ZnTlGaO4 (R3m), -2% uniaxial strain along [11-20] by HSE03 => computed electronic band gap 1.53 eV
ordered ZnSe0.5Te0.5 (P3m1, #156), at 4 GPa by PW91 (remark: without LO-TO splitting) => maximum zone-center phonon frequency (no LO-TO splitting) 241 cm^-1
Ba2ZrTiO6 (P4/mmm, #123), under uniaxial strain of -0.75% in the [110] direction by GGA-PBEsol => mean transverse strain ε_trans 0.185 %
TaVN2 (P-6, #174) by PET-OMat-S (machine-learned potential) => shear modulus (VRH average) 151.1 GPa, E_VRH 386.1 GPa, stiffness matrix element C11 471.2 GPa, stiffness matrix element C12 223.2 GPa, stiffness matrix element C13 153.2 GPa, stiffness matrix element C33 601.9 GPa